Simulation summary

With PBEsol, we obtain for titanium monotelluride in P-6m2 a R(589 nm) of 45.47 %, a n(589 nm) of 3.597, an optical extinction coefficient at a wavelength of 589 nm of 2.292, a n(193 nm) of 1.743 and an optical extinction coefficient at a wavelength of 193 nm of 2.008.

Calculations on chromium diarsenide in P6_3/mmc with AM05 yield a R(589 nm) of 50.27 %, a n(589 nm) of 4.864, an optical extinction coefficient at a wavelength of 589 nm of 2.176, a n(193 nm) of 1.029 and an optical extinction coefficient at a wavelength of 193 nm of 2.420.

Calculations on Ti6GeSb in C2/m (2 + 2 superlattice) with PBEsol yield a R(589 nm) of 55.14 %, a n(589 nm) of 3.101, an optical extinction coefficient at a wavelength of 589 nm of 3.291, a n(193 nm) of 1.572 and an optical extinction coefficient at a wavelength of 193 nm of 2.439.

Calculations on NiPdSi in P4/nmm with LDA yield a R(589 nm) of 56.25 %, a n(589 nm) of 2.693, an optical extinction coefficient at a wavelength of 589 nm of 3.314, a n(193 nm) of 1.668 and an optical extinction coefficient at a wavelength of 193 nm of 1.992.

Calculations on BaSrMgZnSi2 in Pm (2 + 2 superlattice) with r2SCAN yield a R(589 nm) of 50.31 %, a n(589 nm) of 4.716, an optical extinction coefficient at a wavelength of 589 nm of 2.301, a n(193 nm) of 0.743 and an optical extinction coefficient at a wavelength of 193 nm of 1.791.

Calculations on MnOF2 in P4/mmm with PBEsol yield a R(589 nm) of 20.51 %, a n(589 nm) of 1.517, an optical extinction coefficient at a wavelength of 589 nm of 1.140, a n(193 nm) of 1.179 and an optical extinction coefficient at a wavelength of 193 nm of 0.513.

Calculations on AlGaSnBi2 in P4/nmm (1 + 1 superlattice) with PBEsol+D3 yield a R(589 nm) of 81.08 %, a n(589 nm) of 2.064, an optical extinction coefficient at a wavelength of 589 nm of 5.851, a n(193 nm) of 0.355 and an optical extinction coefficient at a wavelength of 193 nm of 2.127.

Calculations on Nb3Si in Pmmn with PBEsol yield a R(589 nm) of 58.88 %, a n(589 nm) of 3.450, an optical extinction coefficient at a wavelength of 589 nm of 3.709, a n(193 nm) of 1.490 and an optical extinction coefficient at a wavelength of 193 nm of 2.527.

With SCAN, we obtain for strontium germanate in Pm-3m a R(589 nm) of 13.18 %, a n(589 nm) of 2.118, an optical extinction coefficient at a wavelength of 589 nm of 0.191, a n(193 nm) of 2.273 and an optical extinction coefficient at a wavelength of 193 nm of 0.208.

Calculations on TiSeS in Imma (1 + 1 superlattice) with HLE17 yield a R(589 nm) of 30.07 %, a n(589 nm) of 2.613, an optical extinction coefficient at a wavelength of 589 nm of 1.376, a n(193 nm) of 0.770 and an optical extinction coefficient at a wavelength of 193 nm of 1.119.

With r2SCAN, we obtain for HfTaSi in Pnma a R(589 nm) of 50.55 %, a n(589 nm) of 3.463 and a n(193 nm) of 2.017.

With PBEsol+D3(BJ), we obtain for BaCaAg4 in Pmmm (1 + 1 superlattice) (remark: doubtful: it relaxed to a cell whose proportions differ from the given one's by over 8%) a R(589 nm) of 60.59 %, a n(589 nm) of 1.818, an optical extinction coefficient at a wavelength of 589 nm of 3.242, a n(193 nm) of 0.922 and an optical extinction coefficient at a wavelength of 193 nm of 1.514.

Calculations on hexagonal Ni3Sn with LDA yield a R(589 nm) of 60.02 %, a n(589 nm) of 2.263, an optical extinction coefficient at a wavelength of 589 nm of 3.463, a n(193 nm) of 1.700 and an optical extinction coefficient at a wavelength of 193 nm of 2.006.

With PBEsol+D3, we obtain for AgCuAuInBi2 in Pmm2 (1 + 1 superlattice) a R(589 nm) of 71.80 %, a n(589 nm) of 1.947, an optical extinction coefficient at a wavelength of 589 nm of 4.351, a n(193 nm) of 0.836 and an optical extinction coefficient at a wavelength of 193 nm of 1.919.

Calculations on PtMn2Ni2 in P4/n (2 + 2 superlattice) with r2SCAN yield a R(589 nm) of 74.39 %, a n(589 nm) of 2.784, an optical extinction coefficient at a wavelength of 589 nm of 5.400, a n(193 nm) of 1.130 and an optical extinction coefficient at a wavelength of 193 nm of 2.021.

With r2SCAN, we obtain for BaSiGe in P2/m (1 + 1 superlattice) a R(589 nm) of 46.02 %, an optical extinction coefficient at a wavelength of 589 nm of 2.287, a n(193 nm) of 0.879 and an optical extinction coefficient at a wavelength of 193 nm of 2.235.

Calculations on LaCePt8 in P4/mmm (1 + 1 superlattice) with PBEsol yield a R(589 nm) of 59.88 %, an optical extinction coefficient at a wavelength of 589 nm of 3.848, a n(193 nm) of 1.368 and an optical extinction coefficient at a wavelength of 193 nm of 2.057.

Calculations on W6SnPb in Pm-3 (1 + 1 superlattice) with SCAN yield a R(589 nm) of 54.65 %, a n(589 nm) of 4.579, an optical extinction coefficient at a wavelength of 589 nm of 3.043, a n(193 nm) of 1.965 and an optical extinction coefficient at a wavelength of 193 nm of 2.520.

Calculations on Rb2CuAuC4 in P4/mmm (1 + 1 superlattice) with PBEsol (remark: doubtful: differences from other cells or methods may come from unequal k-meshes, smearings or other settings) yield a R(589 nm) of 24.20 %.

Calculations on TaNbCo8Cu2 in P-4m2 (2 + 2 superlattice) with r2SCAN yield a R(589 nm) of 59.04 %, a n(589 nm) of 3.212, an optical extinction coefficient at a wavelength of 589 nm of 3.691, a n(193 nm) of 0.984 and an optical extinction coefficient at a wavelength of 193 nm of 2.262.

Calculations on Ag2BiSb in Pma2 (2 + 2 superlattice) with PBEsol yield a R(589 nm) of 70.75 %, an optical extinction coefficient at a wavelength of 589 nm of 4.189, a n(193 nm) of 0.835 and an optical extinction coefficient at a wavelength of 193 nm of 1.899.

With SOGGA, we obtain for Ni2Pd2Si in Cmmm (1 + 1 superlattice) a R(589 nm) of 58.15 %, a n(589 nm) of 2.500, an optical extinction coefficient at a wavelength of 589 nm of 3.412, a n(193 nm) of 1.329 and an optical extinction coefficient at a wavelength of 193 nm of 1.743.

Calculations on Zr2InGa in Cmmm with OFR2 yield a R(589 nm) of 48.10 %, a n(589 nm) of 3.142, an optical extinction coefficient at a wavelength of 589 nm of 2.657, a n(193 nm) of 1.355 and an optical extinction coefficient at a wavelength of 193 nm of 2.796.

Calculations on MgCu2SnSe4 in P-42m with PBEsol yield a R(589 nm) of 25.00 %, a n(589 nm) of 2.740, an optical extinction coefficient at a wavelength of 589 nm of 0.791, a n(193 nm) of 1.952 and an optical extinction coefficient at a wavelength of 193 nm of 2.141.